Compound; System; Functional; As-Ga distance at the transition state (a bond that the reaction forms) [Å]; H-As distance at the transition state (a bond that the reaction forms) [Å]; As-H distance at the transition state (a bond that the reaction breaks) [Å]; Lower bound on the transition state's imaginary frequency [cm-1]
GaAs(110) surface without adsorbates; "reaction AsH2C(CH3)3(g) → AsHC(CH3)3* + H* (dissociative adsorption; AsHC(CH3)3 goes to the Ga atom and H to the As atom) at two bonded surface atoms (bare Ga and bare As), 1.35 nm² cell"; r2SCAN+rVV10; 2.46; 1.76; 1.89; 666